Calculated properties

Q: What does PBE give for the (0001) surface of hcp Ni (P63/mmc) (4.1 Å film)?
A: The density of states within about 0.2 eV of the Fermi energy is 1.885 states/eV per atom, the spin polarization near EF is -80.36 % and the maximum local spin moment is 0.729 μB.

Q: What does PBE give for W2NbSi6 (C2/m)?
A: The density of states within about 0.2 eV of the Fermi energy is 0.277 states/eV per atom.